DFT results

DFT (r2SCAN) gives an In atom (bonded to 5 O at 2.09 to 2.38 Å) in a-InGaZnO (In:Ga:Zn = 3:2:1) (no defects, quench #4) (remark: such values missed their lab check, which had only other elements; a learned potential made the glass) a ¹¹⁵In NQCC (C_Q) of 212 MHz and a ηQ of 0.41.